## AlB2-type YB2 (space group P6/mmm), La substituting for Y, 1 in 8
PBE results
electronic density of states near the Fermi level (within about 0.4 eV): 0.378 states/eV per atom

## Cu₅Lu (space group F-43m), v_Cu (q = 0) defect (6-fold site), 24-atom cell
PBE results
electronic density of states near the Fermi level (within about 0.4 eV): 0.481 states/eV per atom

## RuCoPdNiSi8 (space group Cm)
r2SCAN results
electronic density of states near the Fermi level (within about 0.4 eV): 0.261 states/eV per atom

## Hf₂SSeTe₂ (space group P3m1)
vdW-DF results
electronic density of states near the Fermi level (within about 0.4 eV): 0.173 states/eV per atom

## WTiS2Te2 (space group P-6m2), neutral W vacancy, 24-atom cell
PBE+D3(BJ) results
remark: doubtful
electronic density of states near the Fermi level (within about 0.4 eV): 0.855 states/eV per atom
DOS spin polarization near E_F: 1.44 %
M_tot per cell: 0.349 μ_B

## InPdLu (space group P-62m)
r2SCAN results
electronic density of states near the Fermi level (within about 0.4 eV): 0.529 states/eV per atom

## PtTiSe₄ (space group P-3m1), v_Se (q = 0) defect (next to 3 Pt), 24-atom cell
optB88-vdW results
electronic density of states near the Fermi level (within about 0.4 eV): 0.393 states/eV per atom

## MoWC₂ (space group Pmm2), v_W (q = 0) defect, 32-atom cell
PBEsol results
electronic density of states near the Fermi level (within about 0.4 eV): 0.310 states/eV per atom

## CuLi₂S₂ (space group Pmm2), Sᵢ (q = 0) defect, 30-atom cell
PW91 results
electronic density of states near the Fermi level (within about 0.4 eV): 0.499 states/eV per atom

## Nb₂Hf₂C₂PN (space group I4/mmm), B_N defect, 1 in 4
PBE results
electronic density of states near the Fermi level (within about 0.4 eV): 0.362 states/eV per atom

## Sn (space group Cmce), Pb_Sn defect (11-fold site), 3.12% Pb
PBE results
electronic density of states near the Fermi level (within about 0.4 eV): 0.535 states/eV per atom

## C54 TiSi₂
r2SCAN results
electronic density of states near the Fermi level (within about 0.4 eV): 0.325 states/eV per atom

## CoMnP (space group Pnma)
r2SCAN results
electronic density of states near the Fermi level (within about 0.4 eV): 0.332 states/eV per atom
DOS spin polarization near E_F: -28.00 %
largest on-site spin moment: 3.088 μ_B

## L12 InLa₃ (space group Pm-3m)
PBEsol results
electronic density of states near the Fermi level (within about 0.4 eV): 1.214 states/eV per atom

## Ga₃AlAs₂Bi₂ (space group Pm), Si_Ga defect (site 3 of 3), 16.7% Si
PBE+D3(BJ) results
electronic density of states near the Fermi level (within about 0.4 eV): 0.180 states/eV per atom

## HfTaNbC3 (space group P3m1)
PW91 results
electronic density of states near the Fermi level (within about 0.4 eV): 0.293 states/eV per atom

## Nb3HfO8 (space group Immm), N substituting for O (site 3 of 5), 1 in 16
optB88-vdW results
electronic density of states near the Fermi level (within about 0.4 eV): 0.226 states/eV per atom

## NiPd (space group C2/m), Ag_Ni defect, 12.5% Ag
PBE+rVV10L results
electronic density of states near the Fermi level (within about 0.4 eV): 1.375 states/eV per atom
DOS spin polarization near E_F: -57.93 %
M_tot per cell: 7.234 μ_B
largest on-site spin moment: 0.802 μ_B

## LiTi3S6 (space group P-3m1), Se substituting for S (site 2 of 3), 1 in 18
PBE+D3(BJ) results
remark: doubtful
electronic density of states near the Fermi level (within about 0.4 eV): 0.359 states/eV per atom

## Sn₉Si (space group Cm), v_Sn (q = 0) defect (site 7 of 9), 30-atom cell
LDA results
electronic density of states near the Fermi level (within about 0.4 eV): 0.305 states/eV per atom

## Zr₂CS MAX phase, v_S (q = 0) defect, 32-atom cell
PBE results
electronic density of states near the Fermi level (within about 0.4 eV): 0.267 states/eV per atom

## Nb₄C₂PS (space group P-6m2), O_C defect, under +2.4% of biaxial strain in the (0001) plane, 1 in 8
RPBE results
electronic density of states near the Fermi level (within about 0.4 eV): 0.435 states/eV per atom

## TaVWN3 (space group P-6)
optB88-vdW results
electronic density of states near the Fermi level (within about 0.4 eV): 0.564 states/eV per atom
shear modulus (VRH average): 144.4 GPa
aggregate Young's modulus Y (VRH): 371.7 GPa
single-crystal elastic constant C11: 463.7 GPa
single-crystal elastic constant C12: 237.2 GPa
single-crystal elastic constant C13: 149.8 GPa

## β-AuTi₃, Cu_Au defect, 1 in 8
WC results
electronic density of states near the Fermi level (within about 0.4 eV): 1.158 states/eV per atom

## orthorhombic NiGe(010), 6.9 Å film
LDA results
electronic density of states near the Fermi level (within about 0.4 eV): 0.505 states/eV per atom

## Ga₂V₅Nb (space group P-4m2)
PBEsol results
electronic density of states near the Fermi level (within about 0.4 eV): 1.384 states/eV per atom

## PtGe₂ (space group Pnnm)
LAK results
electronic density of states near the Fermi level (within about 0.4 eV): 0.332 states/eV per atom

## Ti₄Si₃Ge (space group P2/m), v_Si (q = 0) defect (site 1 of 3), 32-atom cell
LDA results
electronic density of states near the Fermi level (within about 0.4 eV): 0.658 states/eV per atom

## rock-salt ZrN (space group Fm-3m), C_N defect, 1 in 16
rVV10 results
electronic density of states near the Fermi level (within about 0.4 eV): 0.335 states/eV per atom

## VNbC₂ (space group R-3m), Va_V (q = 0) defect, 28-atom cell
PBE results
electronic density of states near the Fermi level (within about 0.4 eV): 0.388 states/eV per atom

## TaSiAs (space group P4/nmm), Mn_Ta defect, 1 in 8
r2SCAN results
electronic density of states near the Fermi level (within about 0.4 eV): 0.231 states/eV per atom
DOS spin polarization near E_F: -3.26 %
M_tot per cell: 2.792 μ_B
largest on-site spin moment: 3.177 μ_B

## tetragonal LaC₂, Oᵢ (q = 0) defect, 24-atom cell
r2SCAN results
electronic density of states near the Fermi level (within about 0.4 eV): 0.257 states/eV per atom